Calculations on AlBCS (P3m1) with LDA yield a density of states within about 0.2 eV of the Fermi level of 0.254 states/eV per atom and a mean Fermi velocity of 7.714 10⁵ m/s.

With r²SCAN, we obtain for tetragonal Ga3LuTe4 (I422) a density of states within about 0.2 eV of the Fermi level of 0.325 states/eV per atom.